solid Lu(C12H22NO2)3 (C12H22NO2 has SMILES CCC(C=C([O-])C(C)(C)C)=NCCOC), molecular solid, space group: P21/c, formula units per primitive cell: 4, packing: hypothetical, from the Er analog; rev-vdW-DF2; mean Lu-O bond length 2.229 Å; mean Lu-N bond length 2.441 Å; shortest intermolecular O-H contact 2.38 Å; shortest intermolecular H-H contact 2.15 Å; shortest intermolecular C-H contact 2.73 Å